Calculated properties

- RuO2 (P42/mnm), sulfur trapped by the ruthenium vacancy: r²SCAN (remark: not checked against measurements; run without spin, though r2SCAN would give the crystal moments) base-10 logarithm of the number of vacancies per host atom needed to bind half of the sulfur atoms at 100 °C -62.3, base-10 logarithm of the number of vacancies per host atom needed to bind half of the sulfur atoms at 400 °C -34.9, base-10 logarithm of the number of vacancies per host atom needed to bind half of the sulfur atoms at 800 °C -22.2
- TaN (P-62m), sulfur trapped by the nitrogen vacancy: RPBE on rescaled r2SCAN geometries (remark: not checked against measurements; the small cell strains the interstitial, raising its energy) base-10 logarithm of the number of vacancies per host atom needed to bind half of the sulfur atoms at 100 °C -48.4, base-10 logarithm of the number of vacancies per host atom needed to bind half of the sulfur atoms at 400 °C -26.6, base-10 logarithm of the number of vacancies per host atom needed to bind half of the sulfur atoms at 800 °C -16.5